First-principles data

With vdW-DF-C09, we obtain for monoclinic C1 F3 I3 Si1 [C2/m, No. 12] an electron effective mass of 1.15 mₑ. With PET-MAD-S 1.6+D3(BJ) (machine-learned potential), we obtain for trigonal S4 Se2 Sn2 Ti1 [P3m1, No. 156] a bulk modulus B0 of 39 GPa.